Computed values

Compound, Space group, Functional, Remark, Result, experiment
delta-titanium hydride, -, vdW-DF3-opt2, -, cell length a 4.398 Å, "a = 4.43 Å (δ hydride, face-centered cubic, stoichiometry close to TiH2)"
dichromium nitride (Cr₂N), P3̄1m, B3LYP, -, enthalpy of formation -0.3 eV atom⁻¹, formation enthalpy -129 kJ/mol
Al₂Co₃O₁₂Si₃ garnet, -, HSEsol, -, calculated energy gap 4.8 eV, -
1T-zirconium disulfide, -, revPBE, it relaxed far from the starting structure, static dielectric constant ε_0 28, "static permittivity 34.5 (CdI2 type, in the basal plane, 298 K, from oscillator fit to reflectance, infrared reflectance)"